Calculated properties

A C atom (bonded to 3 H and N; one of 6 alike) of intact adsorbed Ga(NMe2)3 on α-cristobalite SiO2(101) with 4.9 single silanols per nm² (coverage 0.61 per nm²) was studied in r2SCAN ΔSCF on r2SCAN+rVV10 geometries (remark: not checked against measurements; at best metastable, as a reacted form is lower), where its core-level C 1s binding-energy shift (relative to C bonded to 3 H and N in gaseous Ga(NMe2)3) equals 0.21 eV, its initial-state part of the C 1s shift (relative to C bonded to 3 H and N in gaseous Ga(NMe2)3) equals 0.70 eV and its final-state (screening) part of the C 1s shift (relative to C bonded to 3 H and N in gaseous Ga(NMe2)3) equals -0.49 eV.